[DFT-r2SCAN] InGaZnO4 in a low-density amorphous state at 5.24 g/cm³, O atom (bonded to 2 Ga and 1 Zn; 3.61 Å from the defect) at an O vacancy (charge 0; the missing O was bonded to 1 Ga and 2 Zn; nearest metals Ga at 1.6 Å, Zn at 1.7 Å, Zn at 2.1 Å, Zn at 2.9 Å and Ga at 3.0 Å) (remark: such values missed their lab check; a learned potential made the glass; includes a lasting rearrangement of the glass): quadrupole coupling C_Q of ¹⁷O = -4.02 MHz, field-gradient asymmetry η = 0.81